Simulation summary

| Crystal | Symmetry | Case | Theory | Result |
|---|---|---|---|---|
| RuCoNi6Si8 (ruthenium cobalt nickel silicide) | Pm | silicon-site germanium (site 7 of 8), substitution level 1/16 | DFT (r2SCAN) | N(E) within ~0.4 eV of E_F 0.277 states/eV per atom |
| Mg4RhNi intermetallic | P4/mmm | - | DFT (PBEsol) | modulus of rigidity (Hill average) 43.18 GPa; isotropic Young's modulus in the Voigt–Reuss–Hill (VRH) scheme 106.2 GPa; elastic tensor component C11 130.7 GPa; elastic tensor component C12 53.99 GPa; elastic tensor component C13 48.37 GPa; elastic tensor component C33 66.51 GPa |
| Ga2Al3 intermetallic | R-3m | - | DFT (LDA) | N(E) within ~0.4 eV of E_F 0.376 states/eV per atom |
| Pt2CuS4 (platinum copper sulfide) | P2/m | copper-site cadmium, substitution level 1/4 | hybrid DFT (HSE06) | calculated largest gap near E_F 0.883 eV; calculated E_gap (HOMO-LUMO) 0.000 eV |
| Ag2CdSiS3Te | Cm | (010) surface, 7.9 Å film | optB88-vdW | ionization energy 5.78 eV |
| LaSc3As4Te4 | Pm | - | DFT (PBEsol) | energy of mixing ΔE_mix (reference states: ScAsTe and LaAsTe, both in space group Pnma) 25.11 meV per atom |
| Ba4Ru4AsP3 | I4mm | - | DFT (PBEsol) | cell volume per atom 26.6 Å3/atom |
| K2C4N4IBr | C2/m | - | DFT (PBEsol) | cell volume per atom 24.6 Å3/atom |
| Cu2MoSe4 | I-42m | sheet, 4 layers | DFT (r2SCAN) | ionization energy 5.46 eV |
| SrZnOTe | P63mc | (11-20) surface, 8.3 Å film | DFT (r2SCAN) | calculated E_g 3.01 eV |
| Y2Al3Si2 | C2/m | (100) surface, 14.9 Å film | HISS | workfunction 3.69 eV |
| Sc2SnN | P63/mmc | - | r²SCAN+SOC | cell volume per atom 16.9 Å3/atom |